Simulation summary

formula & symmetry & system & theory & remark & result \\
\hline
ErSCl & Pmmn & sheet, 2 layers & rVV10 & doubtful: the run may have ended in a false, metastable or unconverged electronic or spin state & workfunction 6.7 eV \\
CuNi3 & R-3m & - & HSE06 hybrid DFT & - & calculated band gap Eg 0.0 eV \\
(001) AsMgPd2 surface & Cmcm & 10.8 Å film & r2SCAN meta-GGA & - & average nearest-neighbor distance ⟨dNN⟩ 2.544 angstrom; geometric slab thickness excluding atomic radii 9.751 angstrom; minimum atomic pair distance r_min 2.445 angstrom \\
(110) FeTi4Zn surface & P4/mmm & 6.2 Å film & DFT-LDA & - & magnetization M 0.1 Bohr magnetons per atom \\